Li7TaO6 (R3, No. 146) | DFT (LDA) (remark: doubtful: the differences between the cells may be largely numerical noise or rounding) | electron effective mass m*: 2.25 mₑ
K3RbCl8F4 (I4/mmm) | DFT-r2SCAN | electron effective mass m*: 0.56 mₑ
SrNiSO6 (P312, No. 149) | DFT-r2SCAN | electron effective mass m*: 2.90 mₑ
C7H16F3NO3S (P-1, No. 2) | HSE06+D3 | electron effective mass m*: 1.09 mₑ
MgAg2C2O6 (P-3, No. 147) | mBEEF | electron effective mass m*: 0.65 mₑ
SnSi3O8 (Immm, No. 71) | DFT-PBEsol | electron effective mass m*: 0.34 mₑ
SrAl2TiO6 (R32, No. 155), same cell size and shape as SrAl2ZrO6 | DFT (LDA) (remark: doubtful) | electron effective mass m*: 1.50 mₑ
GeS2 (germanium disulphide) (P4_2/nmc, No. 137) | mTASK | electron effective mass m*: 0.32 mₑ
O (oxygen) (C2/m, No. 12), under 4.5 GPa pressure | DFT-r2SCAN (remark: doubtful) | electron effective mass m*: 1.25 mₑ
C6H12Te2 (P-1), on the lattice of C6H12Se2 | DFT-r2SCAN | electron effective mass m*: 1.55 mₑ
Mg2PbBe2Te5 (R3m, No. 160) | DFT-PBEsol | electron effective mass m*: 0.76 mₑ
corundum-type diindium trisulfide, shear strain of +3.6% between the [11-20] and [1-100] directions | DFT-HSE06 | electron effective mass m*: 0.11 mₑ
Mg2SnZnO4 (P2/m, No. 10), under 4 GPa pressure | TM | electron effective mass m*: 0.43 mₑ
C18H18Br2N2O2 (P-1), at 1 GPa | HSE06+D3(BJ) (remark: doubtful) | electron effective mass m*: 2.39 mₑ
SiAs2O7 (P6_3/m, No. 176) | AK13 | electron effective mass m*: 0.75 mₑ
BiTlF6 (Fm-3m), +1.2% uniaxial strain along [001] | GLLB-SC (remark: doubtful: the differences between the cells may be largely numerical noise or rounding) | electron effective mass m*: 0.50 mₑ